At the PBEsol level, Gd replacing La in rhombohedral LaNa<sub>2</sub>O<sub>6</sub>I (R-3, No. 148) (1 in 7) shows a unit cell dimension a of 5.803 angstrom, a lattice parameter c of 14.11 angstrom, a ⟨d⟩ from the doped site to its 6 NNs of 2.280 angstrom and a relative change in volume per atom of -0.836 %.